Compound; Symmetry; Method; Result
Sr2Ti6O11N2; Cm; r2SCAN shifted to the HSE06 gap; "refractive index at 589 nm in a direction 20° from the a axis 2.32; n (E ∥ b, λ = 589 nm) 2.34; refractive index at 589 nm at 11° to the c axis 2.47"
C6H8N10O10; P-1; r2SCAN+rVV10 shifted to the HSE06 gap; "refractive index at 589 nm at 50° to the c axis 1.61; refractive index at 589 nm for light polarized at 23° to b 2.04; refractive index at 589 nm in a direction 46° from the a axis 2.14"
Ge1 K1 O5 Pa1; C2/c, #15; r2SCAN shifted to the HSE06 gap + spin-orbit coupling; "refractive index at 589 nm in a direction 14° from the a axis 1.77; n (E ∥ b, λ = 589 nm) 1.80; refractive index at 589 nm at 11° to the c axis 1.83"
SmMn(SeO3)2Cl; P-1; r2SCAN+U shifted to the HSE06 gap; "refractive index at 589 nm for light polarized at 56° to b 1.87; refractive index at 589 nm for light polarized at 34° to b 1.88; refractive index at 589 nm at 25° to the c axis 1.91"
Ag2 Cr2 Mn1 S6; C2/m, #12; r2SCAN shifted to the HSE06 gap; "refractive index at 589 nm at 25° to the c axis 2.54; refractive index at 589 nm in a direction 16° from the a axis 3.33; n (E ∥ b, λ = 589 nm) 3.50"
As2 Cs2 In2 O7; Imm2, #44; r2SCAN shifted to the HSE06 gap; "refractive index for 589 nm light polarised parallel to the a-axis 1.75; n (E ∥ b, λ = 589 nm) 1.72; RI at 589 nm (along c) 1.77"
Ba1 Na2 Se4 Ti1; I4̄2m, #121; r2SCAN+rVV10 shifted to the HSE06 gap; "ordinary index no at 589 nm (E ⊥ c) 2.48; RI at 589 nm (along c) 2.47"
Ga2Ge2O7; P21/c; r2SCAN shifted to the HSE06 gap; "refractive index at 589 nm in a direction 40° from the a axis 1.78; n (E ∥ b, λ = 589 nm) 1.79; refractive index at 589 nm at 27° to the c axis 1.80"